Computed values

With ωB97M-V without VV10//ωB97X-D3(BJ), we obtain for gaseous SiF2I2 (name: difluorodiiodosilane) (remark: not checked against measurements) a mean electronic polarisability at zero frequency of 13.5 Å³.

With ωB97M-V without VV10//ωB97X-D3(BJ), we obtain for gaseous CuS (name: copper monosulfide) (remark: not checked against measurements) a mean electronic polarisability at zero frequency of 7.26 Å³.

With ωB97M-V without VV10//ωB97X-D3(BJ), we obtain for gaseous SeCl(NH2) (name: amidochloroselenium) (remark: not checked against measurements) a mean electronic polarisability at zero frequency of 8.04 Å³.

With ωB97M-V without VV10//ωB97X-D3(BJ), we obtain for gaseous TiCpBr (name: bromo(cyclopentadienyl)titanium) (remark: not checked against measurements) a mean electronic polarisability at zero frequency of 15.8 Å³.

Calculations on gaseous SiCl3(dmp) (name: trichloro(3-dimethylaminopropyl)silane) with ωB97M-V without VV10//ωB97X-D3(BJ) (remark: not checked against measurements) yield a mean electronic polarisability at zero frequency of 20.0 Å³.

Calculations on gaseous Ti(NMe2)3 (name: tris(dimethylamido)titanium) with ωB97M-V without VV10//ωB97X-D3(BJ) (remark: not checked against measurements) yield a mean electronic polarisability at zero frequency of 22.3 Å³.

With ωB97M-V without VV10//ωB97X-D3(BJ), we obtain for gaseous InCl2I (name: dichloroiodoindium) (remark: not checked against measurements) a mean electronic polarisability at zero frequency of 14.7 Å³.

With ωB97M-V without VV10//ωB97X-D3(BJ), we obtain for gaseous OiPr (name: isopropoxyl radical) (remark: not checked against measurements) a mean electronic polarisability at zero frequency of 6.69 Å³.

Calculations on gaseous SiEt(OMe) (name: ethyl(methoxo)silicon) with ωB97M-V without VV10//ωB97X-D3(BJ) (remark: not checked against measurements) yield a mean electronic polarisability at zero frequency of 11.4 Å³.

With ωB97M-V without VV10//ωB97X-D3(BJ), we obtain for gaseous Mo(EtCp)(CO)(NO) (name: carbonyl(ethylcyclopentadienyl)(nitrosyl)molybdenum) (remark: not checked against measurements) a mean electronic polarisability at zero frequency of 21.7 Å³.

Calculations on gaseous ZrF(OH)3 (name: fluorotrihydroxozirconium) with ωB97M-V without VV10//ωB97X-D3(BJ) (remark: not checked against measurements) yield a mean electronic polarisability at zero frequency of 7.56 Å³.

Calculations on gaseous GeH2(CO) (name: carbonyldihydridogermanium) with ωB97M-V without VV10//ωB97X-D3(BJ) (remark: not checked against measurements) yield a mean electronic polarisability at zero frequency of 8.22 Å³.

With ωB97M-V without VV10//ωB97X-D3(BJ), we obtain for gaseous CrO3 (name: chromium trioxide) (remark: not checked against measurements) a mean electronic polarisability at zero frequency of 5.81 Å³.

Calculations on gaseous GeMe3(OH) (name: hydroxytrimethylgermane) with ωB97M-V without VV10//ωB97X-D3(BJ) (remark: not checked against measurements) yield a mean electronic polarisability at zero frequency of 10.9 Å³.

Calculations on gaseous SiO(OH) (name: hydroxooxosilicon) with ωB97M-V without VV10//ωB97X-D3(BJ) (remark: not checked against measurements) yield a mean electronic polarisability at zero frequency of 5.32 Å³.

With ωB97M-V without VV10//ωB97X-D3(BJ), we obtain for gaseous MoO(NMe2) (name: (dimethylamido)oxomolybdenum) (remark: not checked against measurements) a mean electronic polarisability at zero frequency of 13.2 Å³.

Calculations on gaseous IrHF3 (name: trifluorohydridoiridium) with ωB97M-V without VV10//ωB97X-D3(BJ) (remark: not checked against measurements) yield a mean electronic polarisability at zero frequency of 5.80 Å³.

Calculations on gaseous Mo(CO)2(PMe3) (name: dicarbonyl(trimethylphosphine)molybdenum) with ωB97M-V without VV10//ωB97X-D3(BJ) (remark: not checked against measurements) yield a mean electronic polarisability at zero frequency of 20.4 Å³.

Calculations on gaseous SnCl4(NCMe) (name: (acetonitrile)tetrachlorotin) with ωB97M-V without VV10//ωB97X-D3(BJ) (remark: not checked against measurements) yield a mean electronic polarisability at zero frequency of 18.5 Å³.

Calculations on gaseous CdF2 (name: cadmium difluoride) with ωB97M-V without VV10//ωB97X-D3(BJ) (remark: not checked against measurements) yield a mean electronic polarisability at zero frequency of 3.84 Å³.

With ωB97M-V without VV10//ωB97X-D3(BJ), we obtain for gaseous Ti(NMe2)2 (name: bis(dimethylamido)titanium) (remark: not checked against measurements) a mean electronic polarisability at zero frequency of 20.0 Å³.

Calculations on gaseous ZrCp(OH) (name: (cyclopentadienyl)(hydroxo)zirconium) with ωB97M-V without VV10//ωB97X-D3(BJ) (remark: not checked against measurements) yield a mean electronic polarisability at zero frequency of 17.8 Å³.

Calculations on gaseous WH2Cl2 (name: dichlorodihydridotungsten) with ωB97M-V without VV10//ωB97X-D3(BJ) (remark: not checked against measurements) yield a mean electronic polarisability at zero frequency of 10.9 Å³.

With ωB97M-V without VV10//ωB97X-D3(BJ), we obtain for gaseous MnBr2 (name: manganese dibromide) (remark: not checked against measurements) a mean electronic polarisability at zero frequency of 10.7 Å³.